{"formula": "Ba₃AsN", "sg": "P6₃/m, #176", "xc": "r2SCAN+rVV10", "lowest optic-mode frequency ω_opt,min [cm^-1]": 31, "ω_max(Γ) with LO–TO splitting [cm^-1]": 470, "total hyperbolic bandwidth [cm^-1]": 255}
{"formula": "AuRbO₂", "sg": "Cmcm, #63", "xc": "r2SCAN+rVV10", "mass per unit volume [g/cm3]": 6.34, "energy of cohesion [eV atom⁻¹]": 3.48, "lab value": "density 6.2 g/cm³ (KCuO2 type, X-ray diffraction)"}
{"formula": "MgSr₂H₆", "sg": "P3̄m1, #164", "xc": "G0W0 from r2SCAN (with r2SCAN's spin-orbit coupling added)", "minimum vertical band gap from one-shot GW with spin-orbit coupling [eV]": 5.28, "lowest direct bandgap relative to the fundamental bandgap (one-shot GW with spin-orbit interaction) [eV]": 0.41}
{"formula": "Li2CaTiO4", "sg": "P3121", "xc": "r2SCAN", "heat of formation [eV atom⁻¹]": -2.9}
{"formula": "Be", "sg": "P63/mmc", "xc": "r2SCAN", "mean atomic volume [Å3/atom]": 8}
{"formula": "ThAsTe2", "sg": "Cmcm", "xc": "r2SCAN+rVV10", "calculated E_gap [eV]": 0.0}
{"formula": "LuSBr", "sg": "Pbcn, #60", "xc": "r2SCAN+D4", "heat of formation [eV atom⁻¹]": -2.2}
{"formula": "BiZnCaSrAs", "sg": "Cmc2₁, #36", "xc": "HSE06 with spin-orbit coupling", "uniaxial spin fraction at the CB edge (HSE06) [%]": 100, "HSE06 spin splitting at the conduction band minimum [meV]": 77, "HSE06+SOC band gap [eV]": 0.26, "fraction of the valence-band-edge spin texture along a single axis (HSE06) [%]": 100, "VBM spin splitting (HSE06) [meV]": 227, "α_R (CBM, HSE06) [eV Å]": 1.81}